Simulation summary

Within r2SCAN+rVV10, C5H12ClN3O2 (P21) is found to have an effective mass of electrons at an angle of 2° to the crystallographic a axis of 3.5 m_0, a conduction-band effective mass along b of 11 m_0 and an electron m* at 2° relative to the a–b plane normal of 41 m_0.
tetragonal Ni6GaSi (P4/mmm) was studied in r2SCAN meta-GGA, where its lightness in the CIE L*a*b* color space equals 86, its a* coordinate in CIELAB color space equals -2, its CIE b* equals 4 and its CIELAB chroma C* equals 4.